the gas-phase reaction CH3CH2OH + Si(CH3)(OSiH3)3 → CH4 + Si(OSiH3)3(OCH2CH3), second reactant: a molecular model of a methyl; surface modeled: a low-k organosilicate | transition-state theory with Eckart tunneling on PW6B95-D3(BJ)//ωB97X-D3(BJ) (remark: not checked against measurements) | log10 of the high-pressure-limit rate constant (cm³ molecule⁻¹ s⁻¹) at 100 °C -38.8 | log10 of the high-pressure-limit rate constant (cm³ molecule⁻¹ s⁻¹) at 200 °C -34.0 | log10 of the high-pressure-limit rate constant (cm³ molecule⁻¹ s⁻¹) at 300 °C -30.9 | log10 of the high-pressure-limit rate constant (cm³ molecule⁻¹ s⁻¹) at 400 °C -28.6
amorphous hydrogenated silicon carbonitride (a-SiCN:H) containing 39 at.% hydrogen (Si36N22C28H54 model), reaction Si-CH3 + NH3 → Si-NH2 + CH4 of one molecule with one Si-CH3 bond, at one 1.87 Å bond picked for a low transition state, with the attacked Si bonded to 2 N and 2 C, and the leaving C to 3 H and 1 Si at angles of 109°, 110° and 114° to the bond | PBE0-D3(BJ) on r²SCAN+rVV10 geometries (remark: barely checked against measurements; the glass is a bond-switching model; probably about 0.2 eV too low, to judge by coupled cluster on molecules) | reaction barrier measured from the free molecule and the empty glass 1.57 eV | E_act with respect to the molecule's most favorable state next to the bond 1.88 eV
reaction Ti(N(CH3)2)3(Cp)* + H* → Ti(N(CH3)2)2(Cp)* + HN(CH3)2* on Al-terminated γ-TiAl(110) | harmonic transition-state theory on r²SCAN+rVV10//rev-vdW-DF2 (remark: the same calculation in rev-vdW-DF2 missed its lab check on barriers; only an estimate, as no saddle converged; the slab's lower magnetic state isn't used) | log10 k_fwd (s⁻¹ per site, unit coverages) at 200 °C -2.2 | log10 k_fwd (s⁻¹ per site, unit coverages) at 300 °C 0.2 | log10 k_fwd (s⁻¹ per site, unit coverages) at 400 °C 2.0 | log10 kb (s⁻¹ per site, unit coverages) at 300 °C -9.0
m-HfO2(-111) fluorinated to 18.3 F per nm², reaction Hf* + 4 F* + Al(CH3)3(g) → Hf vacancy + HfF3(CH3)(g) + AlF(CH3)2(g) at a top Hf atom (originally bonded to already come out onto the surface, 6.3 Å from its site, and has 6 F), in a rebuilt form of the surface, 1.31 nm² cell | HSE06-D3(BJ)//r²SCAN+rVV10 (remark: r2SCAN+rVV10 missed its lab check on which materials etch; the surface has many rebuilt forms, and lower ones may exist; the surface is metastable, as it has a lower form) | ΔE_rxn per atom removed (overall reaction) 2.75 eV
bixbyite In2O3 (Ia-3), O self-interstitial neighboring the O self-interstitial, charge +1, spin 1/2, about C1 symmetry, nucleus: In with 6 O at 2.11 to 2.24 Å, 4.63 Å from the atom with the most spin | r²SCAN on HSE06 geometries (remark: the isotropic part lacks core polarization) | Fermi contact hyperfine parameter a of ¹¹⁵In -9.07 MHz | axial component of the ¹¹⁵In hyperfine tensor, (A∥ − a_iso)/2 0.36 MHz
reaction of GeCl4 with SiH4 to form GeCl3SiH3 and HCl in the gas phase | CCSD(T)//ωB97X-D3(BJ) (remark: not checked against measurements) | reaction enthalpy ΔHr (298 K) 34.0 kJ mol⁻¹
gaseous SnH2(NH2)2⁺, doublet, cation of: diamidodihydridotin | ωB97X-D3(BJ) | Sn Hirshfeld charge 0.76 e | q_Hirshfeld of each terminal H on the central Sn -0.01 e | q_Hirshfeld per amido ligand 0.13 e | unpaired spin population on tin from Hirshfeld analysis 0.00 | Hirshfeld atomic spin population of each lone hydrogen atom on the central tin 0 | integrated Hirshfeld spin density on each amido ligand 0.49
amorphous Al2O3 with 7.2 OH per nm², reaction SiH4 → SiH3* + H*, 1.11 nm² cell, gas at 10 Pa | transition-state theory on HSE06-D3(BJ)//r²SCAN+rVV10 (remark: r2SCAN+rVV10 missed its lab check on sticking probabilities; includes a surface proton's move; one patch of a glass that a learned potential made; the slab has a lower form; with estimated vibrations) | log10 of the forward rate constant from the adsorbed state (s⁻¹) at 250 °C 1.0